DFT results

ordered Sr$_{0.75}$Ca$_{0.25}$CdBr$_4$, ultrathin sheet | PBE | E$_{mix}$ (reference: CaCdBr$_4$ and SrCdBr$_4$ sheets of the same type): 0.655 meV per atom